Compound; Symmetry; Theory; V/N [Å^3/atom]
PdIn7V8O32; P-1; HSE06; 13.5